Calculated properties

With scalar-relativistic MP2, we obtain for an isolated pair of neutral Tc and Re atoms (lowest electronic state found, relative to the separate atoms) (remark: not checked against measurements; lacks spin-orbit coupling, which matters here; far from CCSD(T), as second order isn't enough) an interaction energy (1.5 Å apart) of 9.726 eV, an interaction energy (1.8 Å apart) of -5.081 eV and an interaction energy (2 Å apart) of -8.159 eV.
With scalar-relativistic PBE0, we obtain for an isolated pair of neutral Re and Tl atoms (lowest electronic state found, relative to the separate atoms) (remark: not checked against measurements) an interaction energy (0.45 Å apart) of 7968.2 eV, an interaction energy (0.5 Å apart) of 5536.7 eV, an interaction energy (0.6 Å apart) of 2854.1 eV, an interaction energy (0.7 Å apart) of 1588.5 eV, an interaction energy (0.8 Å apart) of 923.8 eV and an interaction energy (0.9 Å apart) of 555.9 eV.
Calculations on an isolated pair of neutral Hf and Hg atoms (lowest electronic state found, relative to the separate atoms) with scalar-relativistic MP2 (remark: not checked against measurements; lacks spin-orbit coupling, which matters here) yield an interaction energy (1.8 Å apart) of 10.91 eV, an interaction energy (2 Å apart) of 4.579 eV, an interaction energy (2.2 Å apart) of 1.640 eV, an interaction energy (2.4 Å apart) of 0.371 eV, an interaction energy (2.6 Å apart) of -0.132 eV and an interaction energy (2.8 Å apart) of -0.287 eV.
Calculations on a two-atom system of uncharged Re and Os in free space (most stable electronic state found, E = 0 for the dissociated atoms) with scalar-relativistic MP2 (remark: not checked against measurements; lacks spin-orbit coupling, which matters here; less sure, as one determinant describes the pair poorly) yield an interaction energy (2 Å apart) of -3.717 eV.